Simulation summary

Formula & Space group & Case & Functional & Remark & Relaxation volume ΔV$_{rel}$ of the 0 charge state [Å^3] & Biaxial strain coefficient of the formation energy, (001) plane, tensile strain positive, charge state q = 0 [meV/%] & dE_f/dε for uniaxial stress ∥ [100] (ε > 0 in tension, q = 0, min. over orientations) [meV/%] & Rate of change of the formation energy with uniaxial-stress tensile strain along [100], q = 0, highest value over orientations [meV/%] \\
\hline
wurtzite ZnO & P6$_{3}$mc & oxygen divacancy, lowest-energy structure taken separately for each charge & HSE06 & the pair may not be bound; not checked against measurements & -14.8 & 167 & 45 & 48 \\